Compound; Symmetry; System; Method; Volume [Å³/atom]
trigonal MnFeTe2; P-3m1, no. 164; -; MACE-MPA-0 (machine-learned potential); 21
ScInN2; P3m1; -1% biaxial strain in the (0001) plane; DFT (PBEsol); 15